Computed values

With r2SCAN with HSE06 band edges, we obtain for interstitial In in In2O3 [Pbcn] (remark: further charges may be stable) an ε(2+/3+) − E_v of 2.35 eV, an E_c − ε(2+/3+) of 0.12 eV, an ε(+/2+) − E_v of 2.42 eV, an E_c − ε(+/2+) of 0.06 eV, an ε(0/+) − E_v of 2.46 eV and an E_c − ε(0/+) of 0.01 eV.
With HSE06, we obtain for an In antisite on the Cu site (In_Cu) in ordered CuIn0.5Al0.5Se2 [I-42m, tetragonal] (remark: further charges may be stable) an ε(+/2+) − E_v of 1.12 eV, an E_c − ε(+/2+) of 0.06 eV, an ε(0/+) − E_v of 1.16 eV and an E_c − ε(0/+) of 0.01 eV.
With HSE06, we obtain for F substituting for O (F_O) in La2Ti2O7 (lanthanum dititanate) [P21, monoclinic] (Wyck. 2a, frac. coords. 0.4 0.76 0.06) (remark: further charges may be stable) an ε(0/+) − E_v of 4.01 eV and an E_c − ε(0/+) of 0.55 eV.
Calculations on interstitial H (H_i) in Al4(P2S6)3 [C2, monoclinic] with HSE06 yield an ε(-/+) − E_v of 1.89 eV and an E_c − ε(-/+) of 1.32 eV.